DFT results

gallium nitride (GaN), nearest-neighbor Li<sub>Ga</sub>–Zn<sub>Ga</sub> pair, in its lowest form at each charge; HSE (remark: the pair may not be bound; not checked against measurements); change in formation energy at a hydrostatic volume change of -1.5% (charge -2, Fermi level at the valence band top) 78 meV; change in formation energy at a hydrostatic volume change of +1.5% (charge -2, Fermi level at the valence band top) -89 meV; change in formation energy at -2% biaxial strain in the (001) plane (charge -2, Fermi level at the valence band top) 4 meV; change in formation energy at +2% biaxial strain in the (001) plane (charge -2, Fermi level at the valence band top) -409 meV; change in formation energy at -1% strain under uniaxial stress along [100] in the most favourable orientation (charge -2, Fermi level at the valence band top) -74 meV; change in formation energy at +1% strain under uniaxial stress along [100] in the most favourable orientation (charge -2, Fermi level at the valence band top) -100 meV
4H-silicon carbide, nearest-neighbor C<sub>Si</sub>–Sc<sub>Si</sub> pair, in its lowest form at each charge; HSE (remark: not checked against measurements); change in formation energy at a hydrostatic volume change of -1.5% (charge +1, Fermi level at the valence band top) -14 meV; change in formation energy at a hydrostatic volume change of +1.5% (charge +1, Fermi level at the valence band top) 4 meV; change in formation energy at -2% biaxial strain in the (001) plane (charge +1, Fermi level at the valence band top) 62 meV; change in formation energy at -1% strain under uniaxial stress along [100] in the most favourable orientation (charge +1, Fermi level at the valence band top) 29 meV; change in formation energy at +1% strain under uniaxial stress along [100] in the most favourable orientation (charge +1, Fermi level at the valence band top) -6 meV
aluminum nitride (AlN), nearest-neighbor Ge<sub>Al</sub>–Mg<sub>Al</sub> pair, in its lowest form at each charge; HSE (remark: not checked against measurements); change in formation energy at a hydrostatic volume change of -1.5% (charge +1, Fermi level at the valence band top) 116 meV; change in formation energy at a hydrostatic volume change of +1.5% (charge +1, Fermi level at the valence band top) -114 meV; change in formation energy at -2% biaxial strain in the (001) plane (charge +1, Fermi level at the valence band top) 140 meV; change in formation energy at +2% biaxial strain in the (001) plane (charge +1, Fermi level at the valence band top) -133 meV; change in formation energy at -1% strain under uniaxial stress along [100] in the most favourable orientation (charge +1, Fermi level at the valence band top) 19 meV; change in formation energy at +1% strain under uniaxial stress along [100] in the most favourable orientation (charge +1, Fermi level at the valence band top) -24 meV
corundum (alumina), nearest-neighbor Ca<sub>Al</sub>–Hf<sub>Al</sub> pair, in its lowest form at each charge; HSE (remark: the supercell may bias an open shell's anisotropy; not checked against measurements); change in formation energy at a hydrostatic volume change of -1.5% (charge -1, Fermi level at the valence band top) 598 meV; change in formation energy at a hydrostatic volume change of +1.5% (charge -1, Fermi level at the valence band top) -582 meV; change in formation energy at -2% biaxial strain in the (001) plane (charge -1, Fermi level at the valence band top) 1526 meV; change in formation energy at +2% biaxial strain in the (001) plane (charge -1, Fermi level at the valence band top) -1680 meV; change in formation energy at -1% strain under uniaxial stress along [100] in the most favourable orientation (charge -1, Fermi level at the valence band top) 258 meV; change in formation energy at +1% strain under uniaxial stress along [100] in the most favourable orientation (charge -1, Fermi level at the valence band top) -302 meV
zinc-blende InP in F-43m, Tc on In's site, in its lowest form at each charge; HSE (remark: a charge isn't stable at this strain); change in formation energy at a hydrostatic volume change of -1.5% (charge +2, Fermi level at the valence band top) -50 meV; change in formation energy at -2% biaxial strain in the (001) plane (charge +2, Fermi level at the valence band top) 72 meV; change in formation energy at +2% biaxial strain in the (001) plane (charge +2, Fermi level at the valence band top) 301 meV; change in formation energy at -1% strain under uniaxial stress along [110] (charge +2, Fermi level at the valence band top) 86 meV
alpha-quartz silica in P3<sub>2</sub>21, nearest-neighbor Al<sub>Si</sub>–Zr<sub>Si</sub> pair, in its lowest form at each charge; HSE (remark: the supercell may bias an open shell's anisotropy; not checked against measurements); change in formation energy at a hydrostatic volume change of -1.5% (charge 0) 79 meV; change in formation energy at a hydrostatic volume change of +1.5% (charge 0) -78 meV; change in formation energy at -2% biaxial strain in the (001) plane (charge 0) 225 meV; change in formation energy at +2% biaxial strain in the (001) plane (charge 0) -226 meV; change in formation energy at -1% strain under uniaxial stress along [100] in the most favourable orientation (charge 0) 13 meV; change in formation energy at +1% strain under uniaxial stress along [100] in the most favourable orientation (charge 0) -88 meV